First-principles data

Crystal & Symmetry & Case & Functional & Remark & Result \\
\hline
monoclinic HfO2 & P21/c & Lu on Hf's site next to Zr on Hf's site, charge 0, spin 1/2, about C1 symmetry, nucleus: O with 3 Hf at 2.04 to 2.20 Å, 2.69 Å from the atom with the most spin & r²SCAN on HSE06 geometries & - & quadrupole coupling eQVzz/h of ¹⁷O -1.73 MHz; net spin on the atom (in its Voronoi cell) 0.078 electrons \\
α-Al2O3 & R-3c & Ag on Al's site, charge +1, spin 1/2, about C1 symmetry, nucleus: O with 3 Al at 1.85 to 1.99 Å and 1 Ag at 2.12 Å, 2.12 Å from the atom with the most spin & PBEsol on HSE06 geometries & the sign means little, as η is near 1 & quadrupole coupling eQVzz/h of ¹⁷O -2.80 MHz \\
m-zirconia & - & $\mathrm{C_{O}}$–$\mathrm{Ge_{Zr}}$ complex, charge +1, spin 1/2, on the O site with 4 Zr at a mean 2.21 Å, about C1 symmetry, nucleus: O with 3 Zr at 2.01 to 2.16 Å, 3.11 Å from the atom with the most spin & DFT-HSE06 & this charge is never the stable one; the sign means little, as η is near 1 & quadrupole coupling eQVzz/h of ¹⁷O 0.50 MHz; field-gradient asymmetry η 0.90 \\
monoclinic gallium oxide & - & $\mathrm{Ca_{Ga}}$–$\mathrm{Li_{Ga}}$ complex, charge 0, spin 1/2, on the Ga site with 4 O at a mean 1.84 Å and the Ga site with 6 O at a mean 2.00 Å, about C1 symmetry, nucleus: O with 3 Ga at 1.84 to 1.94 Å, 2.57 Å from the atom with the most spin & r²SCAN on HSE06 geometries & - & quadrupole coupling eQVzz/h of ¹⁷O 6.90 MHz; net spin on the atom (in its Voronoi cell) 0.015 electrons \\
α-quartz SiO2 & P3221 & Sn on Si's site next to interstitial Cu, charge +2, spin 1/2, about C1 symmetry, nucleus: O with 1 Si at 1.67 Å, 1 Cu at 1.87 Å and 1 Sn at 2.00 Å, 1.87 Å from the atom with the most spin & r²SCAN on HSE06 geometries & - & quadrupole coupling eQVzz/h of ¹⁷O 5.48 MHz; net spin on the atom (in its Voronoi cell) 0.078 electrons \\